Computed values

| compound | symmetry | case | theory | average surface stress (fxx + fyy)/2 (positive in tension) [N/m] |
|---|---|---|---|---|
| Cu2NiMn3O8 | R-3m | (10-11) face, outermost layer a half-occupied layer of Mn, subsurface Cu | r2SCAN | -0.9 |